| Crystal | Symmetry | System | Method | Result |
|---|---|---|---|---|
| K₅PdAgO₂ | #123 | - | HSE06 | calculated bandgap 1.00 eV |
| Lu₂OS₂ | #14 | under 5 GPa | PBEsol | V/N 16.9 Å^3/atom |